DFT results

HISS gives trigonal MgZnS2 [P3m1, #156] (1:1 superlattice) an elastic Debye temperature θ_D of 361.6 K.
MACE-MPA-0 (machine-learned potential) predicts that monoclinic MgPb2SnS4 [C2/m, #12] has an elastic Debye temperature θ_D of 231.2 K.
PET-OMat-S (machine-learned potential) predicts that Ta2AsP [Imm2] (1 + 1 superlattice) has an elastic Debye temperature θ_D of 390.2 K.
SevenNet-0 (machine-learned potential) gives orthorhombic SrNiRuSiGe [Imm2, #44] (1:1 superlattice) an elastic Debye temperature θ_D of 273.9 K.
PET-OMAD-S (machine-learned potential) predicts that orthorhombic HfRhPdAg [Pmmm, #47] has an elastic Debye temperature θ_D of 332.0 K.
GGA-PBEsol gives monoclinic Cu2C2N2SeS [Pc, #7] (2:2 superlattice) an elastic Debye temperature θ_D of 282.6 K.
PET-OMat-S (machine-learned potential) predicts that trigonal Cs2MoI3Br3 [P3m1, #156] (1:1 superlattice) has an elastic Debye temperature θ_D of 69.66 K.
HSEsol gives hexagonal CsKBa2Sb2 [P-6m2, #187] (2:2 superlattice) an elastic Debye temperature θ_D of 175.3 K.
PET-MAD-S 1.6 (machine-learned potential) gives MgCdAt4 [I-4] (1 + 1 superlattice) (remark: doubtful: it relaxed to a cell whose proportions differ from the given one's by over 8%) an elastic Debye temperature θ_D of 79.15 K.
MACE-MPA-0 (machine-learned potential) gives monoclinic Cs3RbSn4Sb4 [Cm, #8] an elastic Debye temperature θ_D of 136.5 K.
MACE-MPA-0 (machine-learned potential) predicts that hexagonal Nb2Ir3Ru3 [P-6m2, #187] (1:1 superlattice) has an elastic Debye temperature θ_D of 424.3 K.
MACE-MPA-0 (machine-learned potential) predicts that Hf3Ti3Al2 [Pmm2] (1 + 1 superlattice) has an elastic Debye temperature θ_D of 318.1 K.
PET-MAD-S 1.6 (machine-learned potential) predicts that orthorhombic BaLiAs [Cmcm, #63] has an elastic Debye temperature θ_D of 227.1 K.
Stillinger-Weber (force field) gives monoclinic Zn2Hg4TeSSe4 [Cm, #8] (1:1 superlattice) an elastic Debye temperature θ_D of 196.3 K.
PET-MAD-S 1.6 (machine-learned potential) gives orthorhombic PdCd2Cu2Au2 [Pmm2, #25] (1:1 superlattice) an elastic Debye temperature θ_D of 198.3 K.
HSE gives orthorhombic NiB (nickel monoboride) [Cmcm, #63] an elastic Debye temperature θ_D of 685.4 K.